Calculated properties

CaCuP [P63/mmc] | PBEsol | electronic density of states near the Fermi level (within about 0.2 eV): 0.152 states/eV per atom
Mo5W2Ta [I4/mmm] | LDA | electronic density of states near the Fermi level (within about 0.2 eV): 0.534 states/eV per atom
ordered Hf0.5Ti0.5GeO4 [Cmm2] | LDA | computed bandgap: 1.65 eV
Ca6HfS8 [Fm-3m] | r2SCAN+D3(BJ) | computed bandgap: 2.63 eV
SnGeSi4 [P3m1] | PET-OMAD-S (machine-learned potential) | elastic stiffness c44: 30.61 GPa | Poisson's ratio ν_H in the Hill approximation: 0.286 | estimated Vickers hardness (empirical correlation): 5.425 GPa | polycrystalline longitudinal sound velocity: 5.675 km/s | transverse elastic wave velocity in the polycrystal: 3.107 km/s | θ_D from the mean sound velocity: 364.9 K
Ca2N2S [C2/c], [010] axis strained uniaxially by +1.6% | LDA (remark: without LO-TO splitting) | ω_max(Γ): 1605 cm⁻¹
Al2CuRu [P6_3mc] | TM (remark: doubtful) | electronic density of states near the Fermi level (within about 0.2 eV): 0.452 states/eV per atom
CuRuLa4 [Cmmm] | PET-OMat-S (machine-learned potential) | atomic volume: 33.7 A^3/atom
AcSr2NaTe2Se2 [P2/m], [010] axis strained uniaxially by +3% | PBEsol | atomic volume: 33.0 A^3/atom
CrCa2O4 [I4/mmm] | SevenNet-l3i5 (machine-learned potential) | frequency of the lowest Γ-point optical mode (negative values denote imaginary frequencies): 86.21 cm⁻¹
In2Si4O11 [P-1] | G0W0+BSE | binding energy E_bind of the lowest momentum-direct exciton: 1.410 eV | energy of the lowest optically active exciton: 3.564 eV | refractive index n at 589 nm with electron-hole interaction: 1.622
CsBr2 [C2/m] | PBEsol | frequency of the lowest Γ-point optical mode (negative values denote imaginary frequencies): 14.73 cm⁻¹ | one-third of the trace of the high-frequency dielectric tensor: 3.759 | direction-averaged n(0): 1.939
NiCo3Fe8 [C2/m] | MEAM (force field) | atomic volume: 11.6 A^3/atom
Ti2Pt2GeSi [R3m] | HSE12s | computed smallest valence-to-conduction band gap at the same k-point: 1.942 eV
InAg8Au2Sb [C2/m], at 2.5 gigapascals | PBEsol (remark: without LO-TO splitting) | ω_max(Γ): 172 cm⁻¹
Ta4CuNiAl4 [Amm2] | r2SCAN+rVV10 | electronic density of states near the Fermi level (within about 0.2 eV): 0.569 states/eV per atom